r²SCAN predicts that an O vacancy (charge +1; the missing O was bonded to 3 In and 1 Zn; nearest metals In at 2.3 Å, Zn at 2.5 Å, In at 2.5 Å, In at 2.6 Å and In at 3.0 Å) in amorphous In-Ga-Zn oxide (In:Ga:Zn = 1:3:6) (remark: not checked against measurements; a learned potential made the glass; it may ionize in a larger cell; this form is never the stable one in HSE06) has a root-mean-square width of the entire electron spin resonance spectrum arising from indium, gallium and hydrogen hyperfine interactions of 312.9 mT, an overall ESR hyperfine broadening from In, Ga and H nuclei (standard deviation σ, single dominant nucleus excluded) of 45.3 mT and a normalized participation ratio of the spin density (~150-atom cell) of 0.080.

optB88-vdW//rev-vdW-DF2 gives *SiCl3 → *SiCl2 + *Cl on NiSi2(111) (Si-terminated) (remark: the same calculation in rev-vdW-DF2 missed its lab check) a reaction barrier measured from the adsorbed reactant of 0.93 eV.

a collision-limit estimate on PBE0-D3(BJ) gives the gas-phase reaction PCl2(NCO) → PCl2 + NCO (remark: not checked against measurements) a log₁₀ of the upper-bound high-pressure-limit rate coefficient in s⁻¹ at 200 °C of -19.7, a log₁₀ of the upper-bound high-pressure-limit rate coefficient in s⁻¹ at 300 °C of -13.1 and a log₁₀ of the upper-bound high-pressure-limit rate coefficient in s⁻¹ at 400 °C of -8.5.

ωB97M-V//ωB97X-D3(BJ) gives the gas-phase dissociative ionization e⁻ + SnMe3Et → SnMe2Et + CH3⁺ + 2 e⁻ (remark: not checked against measurements) a thermochemical threshold E_th(0 K) of 12.72 eV.

ωB97M-V//ωB97X-D3(BJ) gives the electron-impact fragmentation of IrH(PF3)3 gas into the positive ion IrH(PF3)2⁺ and the negative ion PF3⁻ (remark: not checked against measurements) a thermochemical threshold E_th(0 K) of 10.37 eV.

r2SCAN+rVV10 predicts that rutile TiO2 with 1 B for Ti and 1 Ta for Ti in 8 formula units (lowest arrangement found, stress-free, space group P1, the ideal rutile cell's axes a ≤ b) (remark: not checked against measurements) has an a of 4.601 Å, a cell parameter along the b axis of 4.694 Å, a cell length c of 2.920 Å, a formula-unit volume of 31.53 Å³ and a maximum absolute deviation of the lattice angles α, β, γ from 90° of 0.5 deg.

RPBE gives a single copper adatom on copper (111) with ruthenium on a quarter of the top-layer lattice sites (remark: not checked against measurements; the slab's magnetism may be an artefact; the added element's arrangement is assumed) a ΔE_hop, easy direction of 0.165 eV.

r2SCAN+rVV10 gives a surface F atom (bonded to Al; level with the adsorbate-free surface's top heavy atom; one of 5 alike) beside reacted AlCl3 (split into AlCl2 (on Al and F) and Cl (on Al)) on partially F-terminated AlN(0001) (three F to every four top Al atoms) (coverage 1.00 per nm²) (remark: the slab has an unscreened polarization field; other products may be lower) a bonded F–Al distance of 1.65 Å.

HSE predicts that In-Nb co-doped m-HfO2 (P21/c), 3.12 cat% In and 3.12 cat% Nb (stress-free, one quasi-random Hf30InNbO64 cell) (remark: not checked against measurements) has a calculated energy band gap (counting any defect levels) of 4.59 eV.

r2SCAN-D4//ωB97X-D3(BJ) predicts that the gas-phase dissociative ionization e⁻ + PbO → Pb⁺ + O + 2 e⁻ (remark: not checked against measurements) has a thermochemical threshold E_th(0 K) of 11.21 eV.

r2SCAN-D4//ωB97X-D3(BJ) gives the gas-phase dissociation GeCl(NMe2) → GeCl + NMe2 (remark: not checked against measurements) a BDE(0 K) of 3.17 eV.

PBEsol on r2SCAN+rVV10 geometries predicts that TiO2 crystallized in the anatase phase ((112) film at -1% biaxial strain, space group C2/c, the ideal anatase cell's axes a ≤ b) (remark: this method missed its lab check) has an electronic contribution to the permittivity along a of 6.88, a high-frequency dielectric constant along b of 6.88 and a high-frequency relative permittivity parallel to the c axis of 6.27.

ωB97M-V on a saddle from the learned potential OrbMol-v2 predicts that the protonolysis reaction MoOF4(g) + HCOOH(g) → MoO(HCOO)F3(g) + HF(g) (remark: not checked against measurements; DFT didn't confirm this saddle) has a singlet transition-state energy without ZPE relative to the free reactants of -41.9 kJ mol⁻¹.

LAK on r2SCAN geometries predicts that an O atom (neighbours Ga at 1.84 Å (which has 3 O), Zn at 1.93 Å (4 O), In at 2.10 Å (6 O); 3.04 Å from the defect) at an O vacancy (charge +1; the missing O was bonded to 2 Ga and 1 Zn; nearest metals Ga at 1.6 Å, Zn at 1.7 Å, Ga at 2.1 Å, Zn at 3.6 Å and Zn at 3.6 Å) in a-InGaZnO4 (cooling rate 3 K/ps) (remark: not checked against measurements; a learned potential made the glass; this form is never the stable one in HSE06) has a one-third of the trace of the ¹⁷O hyperfine tensor of -42.6 MHz, a principal value of A(¹⁷O) with the smallest magnitude of -31.4 MHz, a principal ¹⁷O hyperfine coupling constant of intermediate magnitude of -31.7 MHz and an oxygen-17 principal hyperfine parameter A of largest magnitude of -64.7 MHz.

optB88-vdW//rev-vdW-DF2 predicts that the reaction Al(C2H5)2(Cp)* → Al(C2H5)2* + (Cp)* on Al-terminated RuAl(100) (remark: this method puts whole depositions too far uphill) has an energy change of the surface reaction, each species adsorbed on its own of 0.19 eV.

harmonic transition-state theory on RPBE//rev-vdW-DF2 gives *CH2 → *CH + *H on NbSi2(10-12) (Si-terminated) a log10 k_f(200 °C) in s⁻¹ of 7.8, a log10 k_f(300 °C) in s⁻¹ of 8.7, a log10 k_f(400 °C) in s⁻¹ of 9.4 and a log10 of the reverse rate coefficient in s⁻¹ per surface site at 300 °C, for unit coverages of the reacting species of 7.1.